Calculated properties

According to r2SCAN+rVV10, W2Si3P6Se (P3m1) (temperature: 300) has an average lattice thermal conductivity κ_L at 300 K without isotope scattering (Boltzmann transport equation, r2SCAN) of 55.81 W m-1 K-1, a four-phonon contribution to the total scattering rate of heat-carrying phonons at 300 K (BTE, r2SCAN) of 4.0 % and a phonon mean free path at 50% cumulative lattice thermal conductivity at 300 K (BTE, r2SCAN) of 174.3 nm.